DFT results

AuCs2 [Cmcm]
functional: DFT-r2SCAN
photon-energy span of the optically clear window above the lowest-lying plasmon mode: 0.00 eV
width of the hyperbolic energy window: 0.00 eV
chroma in the L*a*b* color space: 12
CIELAB lightness: 46
a* value: 6
b* (yellowness/blueness): -11

AuRbC4 [Fmmm]
functional: r2SCAN+rVV10
photon-energy span of the optically clear window above the lowest-lying plasmon mode: 0.39 eV
width of the hyperbolic energy window: 0.85 eV
chroma in the L*a*b* color space: 12
CIELAB lightness: 54
a* value: -11
b* (yellowness/blueness): -4